DFT results

crystal, system, method, P 3p share of the extra electron's orbital in the relaxed anion [%], S 3p share of the extra electron's orbital in the relaxed anion [%], share of the extra electron's orbital in the relaxed anion that lies outside the free atoms' occupied shells [%], root-mean-square radius of the extra electron's orbital in the relaxed anion [Å]
gaseous P(SMe)3, name: tris(methanethiolato)phosphine, ωB97M-V//ωB97X-D3(BJ), 44, 40, 4, 2.3